First-principles data

Q: What does r²SCAN give for TbVO3 (Pnma) (remark: not an altermagnet, but too close in energy to one to be ranked)?
A: The spin polarisation of a current along its best direction is 0.00 %, the largest altermagnetic splitting is 0.00 eV and the mean altermagnetic splitting is 0.000 eV.

Task: estimate the r2SCAN+U result for NiO$_{4}$Te (P2$_{1}$2$_{1}$2, orthorhombic).
Answer: spin polarisation of a current along its best direction 0.00 %, largest altermagnetic splitting 0.00 eV, mean altermagnetic splitting 0.000 eV and lead of the best altermagnetic order over the best other -3.8 meV per magnetic atom

Q: What does r²SCAN give for O$_{3}$PaYb (Pnma, orthorhombic) (remark: not an altermagnet, but too close in energy to one to be ranked)?
A: The spin polarisation of a current along its best direction is 0.00 %, the largest altermagnetic splitting is 0.00 eV and the mean altermagnetic splitting is 0.000 eV.

Q: What does r²SCAN give for Al$_{5}$Fe$_{2}$ (P4/mmm, tetragonal) (remark: not an altermagnet)?
A: The spin polarisation of a current along its best direction is 0.00 %, the largest altermagnetic splitting is 0.00 eV and the mean altermagnetic splitting is 0.000 eV.

Q: What does r²SCAN give for MnNiSc (Imma, orthorhombic) (remark: not an altermagnet)?
A: The spin polarisation of a current along its best direction is 0.00 %, the largest altermagnetic splitting is 0.00 eV and the mean altermagnetic splitting is 0.000 eV.

Q: What does r²SCAN give for MnMo2O7 (C2/c) (remark: not an altermagnet)?
A: The spin polarisation of a current along its best direction is 0.00 %, the largest altermagnetic splitting is 0.00 eV and the mean altermagnetic splitting is 0.000 eV.

Task: estimate the r2SCAN+U result for FOV (Pmn2$_{1}$, orthorhombic).
Answer: spin polarisation of a current along its best direction 0.00 %, largest altermagnetic splitting 0.00 eV, mean altermagnetic splitting 0.000 eV and lead of the best altermagnetic order over the best other -103.9 meV per magnetic atom

Task: estimate the r²SCAN result for CrO$_{4}$Zr (I4$_{1}$md, tetragonal) (remark: not an altermagnet).
Answer: spin polarisation of a current along its best direction 0.00 %, largest altermagnetic splitting 0.00 eV and mean altermagnetic splitting 0.000 eV

Task: estimate the r²SCAN result for CaYMn2O6 (Pmc21) (remark: not an altermagnet).
Answer: spin polarisation of a current along its best direction 0.00 %, largest altermagnetic splitting 0.00 eV and mean altermagnetic splitting 0.000 eV

Task: estimate the r²SCAN result for BiMn$_{2}$O$_{3}$ScSr (I4mm, tetragonal) (remark: not an altermagnet).
Answer: spin polarisation of a current along its best direction 0.00 %, largest altermagnetic splitting 0.00 eV and mean altermagnetic splitting 0.000 eV

Q: What does r²SCAN give for CoLu (I4$_{1}$/amd, tetragonal)?
A: The spin polarisation of a current along its best direction is 10 %, the largest altermagnetic splitting is 1.99 eV, the mean altermagnetic splitting is 0.289 eV and the lead of the best altermagnetic order over the best other is 36.0 meV per magnetic atom.

Q: What does r2SCAN+U give for Na2CrCl4 (P21/c) (remark: not an altermagnet)?
A: The spin polarisation of a current along its best direction is 0.00 %, the largest altermagnetic splitting is 0.00 eV and the mean altermagnetic splitting is 0.000 eV.

Task: estimate the r2SCAN+U result for beta-Fe$_{2}$O$_{5}$P.
Answer: spin polarisation of a current along its best direction 95 %, largest altermagnetic splitting 0.94 eV, mean altermagnetic splitting 0.290 eV and lead of the best altermagnetic order over the best other 25.6 meV per magnetic atom

Task: estimate the r2SCAN+U result for BeCu$_{4}$O$_{5}$ (I-4m2, tetragonal) (remark: not an altermagnet).
Answer: spin polarisation of a current along its best direction 0.00 %, largest altermagnetic splitting 0.00 eV and mean altermagnetic splitting 0.000 eV

Q: What does r2SCAN+U give for Cu$_{2}$MoO$_{5}$ (Cmce, orthorhombic) (remark: not an altermagnet)?
A: The spin polarisation of a current along its best direction is 0.00 %, the largest altermagnetic splitting is 0.00 eV and the mean altermagnetic splitting is 0.000 eV.

Q: What does r2SCAN+U give for Ge$_{2}$O$_{6}$V (C2/c, monoclinic) (remark: not an altermagnet)?
A: The spin polarisation of a current along its best direction is 0.00 %, the largest altermagnetic splitting is 0.00 eV and the mean altermagnetic splitting is 0.000 eV.

Q: What does r2SCAN+U give for O$_{4}$SbV (I4$_{1}$md, tetragonal) (remark: not an altermagnet)?
A: The spin polarisation of a current along its best direction is 0.00 %, the largest altermagnetic splitting is 0.00 eV and the mean altermagnetic splitting is 0.000 eV.

Q: What does r2SCAN+U give for CuO$_{4}$W (C2/c, monoclinic) (remark: not an altermagnet)?
A: The spin polarisation of a current along its best direction is 0.00 %, the largest altermagnetic splitting is 0.00 eV and the mean altermagnetic splitting is 0.000 eV.

Q: What does r2SCAN+U give for Mn$_{2}$O$_{5}$Ti (Cc, monoclinic) (remark: not an altermagnet)?
A: The spin polarisation of a current along its best direction is 0.00 %, the largest altermagnetic splitting is 0.00 eV and the mean altermagnetic splitting is 0.000 eV.

Task: estimate the r2SCAN+U result for CoTiO4 (I41md) (remark: not an altermagnet).
Answer: spin polarisation of a current along its best direction 0.00 %, largest altermagnetic splitting 0.00 eV and mean altermagnetic splitting 0.000 eV

Task: estimate the r²SCAN result for CrInO$_{3}$ (R3c, rhombohedral) (remark: not an altermagnet).
Answer: spin polarisation of a current along its best direction 0.00 %, largest altermagnetic splitting 0.00 eV and mean altermagnetic splitting 0.000 eV

Q: What does r2SCAN+U give for CrCuO$_{4}$ (Cmcm, orthorhombic)?
A: The spin polarisation of a current along its best direction is 0.00 %, the largest altermagnetic splitting is 0.00 eV, the mean altermagnetic splitting is 0.000 eV and the lead of the best altermagnetic order over the best other is -2.0 meV per magnetic atom.

Q: What does r2SCAN+U give for MnMoO$_{4}$ (I4$_{1}$md, tetragonal) (remark: not an altermagnet)?
A: The spin polarisation of a current along its best direction is 0.00 %, the largest altermagnetic splitting is 0.00 eV and the mean altermagnetic splitting is 0.000 eV.

Task: estimate the r²SCAN result for Cr$_{2}$O$_{4}$Si (Fddd, orthorhombic) (remark: not an altermagnet).
Answer: spin polarisation of a current along its best direction 0.00 %, largest altermagnetic splitting 0.00 eV and mean altermagnetic splitting 0.000 eV